First-principles data

* Li6Be3(BO3)4 (space group P-1): r²SCAN ΔE(VB1–VB2) 0.00 eV
* BaSrGeO4 (space group P212121): r²SCAN ΔE(VB1–VB2) 0.00 eV